Calculated properties

Task: estimate the r2SCAN meta-GGA result for the Sr₂Au₃InGe₄ (001) surface [P4̄m2] (outermost layer half a plane of Ge, subsurface Sr).
Answer: work function 4.11 eV